{"formula": "Y3GaN4", "sg": "#166", "case": "on the lattice of Y3ScN4", "xc": "r2SCAN", "average nearest-neighbor distance [Å]": 2.384, "average of the 6 shortest interatomic distances from the Ga site [Å]": 2.299}
{"formula": "Cd2Zn3S3Se2", "sg": "#160", "case": "+1.6% biaxial strain in the (0001) plane, other dimensions held", "xc": "LDA", "average nearest-neighbor distance [Å]": 2.421, "minimum distance from Zn to its nearest neighbors [Å]": 2.302, "first-shell Zn bond distance (max.) [Å]": 2.449}
{"formula": "PtPdSnSi", "sg": "Pmc21", "case": "-1.5% biaxial strain in the (010) plane, other dimensions held", "xc": "PBEsol", "average nearest-neighbor distance [Å]": 2.448, "minimum distance from Pt to its nearest neighbors [Å]": 2.468, "first-shell Pt bond distance (max.) [Å]": 2.925}
{"formula": "titanium ditelluride", "case": "freestanding sheet", "xc": "PBE", "average nearest-neighbor distance [Å]": 2.781, "separation of the outermost nuclei along the surface normal [Å]": 3.489, "lattice parameter a [Å]": 3.752, "average of the 6 shortest interatomic distances from the Ti site [Å]": 2.781}
{"formula": "RbBi2", "sg": "Fd-3m", "case": "on the lattice of CsBi2", "xc": "r2SCAN", "average nearest-neighbor distance [Å]": 3.660, "average of the 16 shortest interatomic distances from the Rb site [Å]": 4.104}
{"formula": "WMoGeSi3", "sg": "#8", "case": "+3% biaxial strain in the (001) plane, other dimensions held", "xc": "PBEsol", "average nearest-neighbor distance [Å]": 2.637, "minimum distance from Mo to its nearest neighbors [Å]": 2.639, "first-shell Mo bond distance (max.) [Å]": 2.749}
{"formula": "NiPt", "sg": "#123", "case": "on the lattice of NiFe", "xc": "PBEsol", "average nearest-neighbor distance [Å]": 2.468, "average of the 12 shortest interatomic distances from the Pt site [Å]": 2.478}
{"formula": "GaB2As3", "sg": "Imm2", "case": "+1% biaxial strain in the (001) plane, other dimensions held", "xc": "PBE", "average nearest-neighbor distance [Å]": 2.165, "minimum distance from B to its nearest neighbors [Å]": 2.116, "first-shell B bond distance (max.) [Å]": 2.167}